Simulation summary

r2SCAN run on Ba5As2OSe (space group P4/mmm), on the lattice of Ba5Sb2OSe finished: Hill-averaged shear modulus GH = 19.85 GPa, aggregate Young's modulus Y (VRH) = 48.25 GPa, elastic stiffness coefficient c11 = 63.42 GPa, elastic stiffness coefficient c12 = 9.74 GPa, elastic stiffness coefficient c13 = 14.56 GPa
HSE06 run on Be2CuGaTe4 (space group I-42m, No. 121) finished: computed smallest direct gap = 2.389 eV, Hill-averaged shear modulus GH = 33.93 GPa, aggregate Young's modulus Y (VRH) = 84.59 GPa, elastic stiffness coefficient c11 = 86.46 GPa, elastic stiffness coefficient c12 = 39.71 GPa, elastic stiffness coefficient c13 = 39.93 GPa
optB88-vdW run on BaCu2Bi4 (space group Cmmm, No. 65), keeping the BaAu2Bi4 lattice (remark: doubtful) finished: average DOS within approximately ±0.2 eV of the Fermi level = 0.483 states/eV per atom
r2SCAN run on AuBiF6 (space group Fm-3m, No. 225) finished: atomic volume = 20.3 Å3/atom
r²SCAN+D4 run on LiH3O2 (space group C2/m, No. 12), -0.75% biaxial strain parallel to (001) finished: computed smallest direct gap = 5.822 eV
PBEsol run on CsOsF6 (space group R-3m, No. 166), +0.5% uniaxial strain parallel to [1-100] finished: atomic volume = 18.5 Å3/atom
r2SCAN run on LiCu3 (space group Pm-3m) finished: elastic stiffness coefficient c44 = 66.18 GPa, ν_VRH = 0.335, longitudinal wave velocity of the polycrystalline aggregate = 4.798 km s⁻¹, vt (polycrystal) = 2.391 km s⁻¹, Debye temperature from elastic constants = 351.8 K
rVV10 run on IF5 (space group Cmc21), at 4 GPa finished: computed bandgap energy = 4.58 eV